| crystal | space group | system | functional | remark | result |
|---|---|---|---|---|---|
| ZnSnO3 | Pnc2 | neutral oxygen monovacancy (site 4 of 4), vs. pure elements, 40 atoms/cell | r2SCAN | - | ΔEf 3.48 eV |
| TaCo2Cu | Fm-3m | manganese substitutional on tantalum, site fraction 1/8 | r2SCAN | doubtful: it includes the strain energy of another functional's geometry | substitution energy 0.91 eV |